Computed values

Compound, Space group, Functional, Result
monoclinic TaW₂Si₆, C2/m, PET-OMat-S (machine-learned potential), lowest zone-centre optic mode frequency (negative when imaginary) 124.5 cm^-1
Si3As3N, P63/m, PET-MAD-S 1.6 (machine-learned potential), lowest zone-centre optic mode frequency (negative when imaginary) 62.42 cm^-1
monoclinic Hf₂SnS₃Se₃, Cm, PET-OMat-S+D3(BJ) (machine-learned potential), lowest zone-centre optic mode frequency (negative when imaginary) 40.76 cm^-1
monoclinic TiVO₄, Pc, PBEsol, lowest zone-centre optic mode frequency (negative when imaginary) 134.3 cm^-1
Al3P2As, P3m1, PBEsol, lowest zone-centre optic mode frequency (negative when imaginary) 74.25 cm^-1; mean high-frequency relative permittivity 8.708
monoclinic ordered Ga₀.₅Al₀.₅Sb, Cm, PBE, lowest zone-centre optic mode frequency (negative when imaginary) 44.82 cm^-1
W4Ag, I4/mmm, MACE-MPA-0 (machine-learned potential), lowest zone-centre optic mode frequency (negative when imaginary) 76.21 cm^-1
ScInGa2O6, P-3m1, PBEsol, lowest zone-centre optic mode frequency (negative when imaginary) 95.26 cm^-1; mean high-frequency relative permittivity 4.516
TiMoN2, P-6m2, MACE-MPA-0 (machine-learned potential), lowest zone-centre optic mode frequency (negative when imaginary) 202.8 cm^-1
rhombohedral ordered GaAs₀.₈Sb₀.₂, R3m, SevenNet-0 (machine-learned potential), lowest zone-centre optic mode frequency (negative when imaginary) 30.95 cm^-1
Hg2SSe, P63mc, Stillinger-Weber (force field), lowest zone-centre optic mode frequency (negative when imaginary) 32.80 cm^-1
monoclinic ordered W₀.₈Mo₀.₂S₂, Cm, MACE-MPA-0+D3(BJ) (machine-learned potential), lowest zone-centre optic mode frequency (negative when imaginary) 51.60 cm^-1
orthorhombic PtPdGeSi, Pmc2₁, PBE, lowest zone-centre optic mode frequency (negative when imaginary) 61.96 cm^-1
trigonal CdGeN₂, P3m1, PBEsol, lowest zone-centre optic mode frequency (negative when imaginary) 81.97 cm^-1
monoclinic Zn₆SSe₅, Cm, Stillinger-Weber (force field), lowest zone-centre optic mode frequency (negative when imaginary) 80.67 cm^-1
monoclinic FeTi₂S₂Se₂, C2/m, MACE-MPA-0 (machine-learned potential), lowest zone-centre optic mode frequency (negative when imaginary) 106.7 cm^-1